First-principles data

- monoclinic hafnia, Lu dopant on a Hf site next to Cu in an interstitial position, charge +1, spin 1/2, about C1 symmetry, nucleus: Cu with 4 O at 1.90 to 1.92 Å and 2 Hf at 2.55 Å, part of the defect and with the most spin: DD-PBE0 on HSE06 geometries (remark: not checked against measurements) C_Q(⁶³Cu) 14.1 MHz